DFT results

TaTiW₂(010) (No. 35), 9.0 Å film / LDA / near-Fermi-level density of states (DOS, window half-width ≈ 0.2 eV): 1.201 states/eV per atom
Al₂NiRu(110) (No. 123), 6.3 Å film / PBE / near-Fermi-level density of states (DOS, window half-width ≈ 0.2 eV): 0.481 states/eV per atom
rock-salt HfN (Fm-3m), (001) surface, 4.5 Å film / PBE / near-Fermi-level density of states (DOS, window half-width ≈ 0.2 eV): 0.480 states/eV per atom
Al₂Cu (No. 12) / PBE / near-Fermi-level density of states (DOS, window half-width ≈ 0.2 eV): 0.289 states/eV per atom
TaNbN2 (P-6m2), (11-20) surface, 7.4 Å film / PBE / near-Fermi-level density of states (DOS, window half-width ≈ 0.2 eV): 0.462 states/eV per atom
MoN₂Ta, (101̄0) surface slab, about 7 Å thick / PW91 / near-Fermi-level density of states (DOS, window half-width ≈ 0.2 eV): 0.445 states/eV per atom
SeTeV (No. 164), two-dimensional structure, 3 layers / PBE+D3(BJ) (remark: doubtful) / near-Fermi-level density of states (DOS, window half-width ≈ 0.2 eV): 0.285 states/eV per atom / electron spin polarization in an energy window around EF: -29.94 %
SiTi (No. 65) / PBE / near-Fermi-level density of states (DOS, window half-width ≈ 0.2 eV): 0.534 states/eV per atom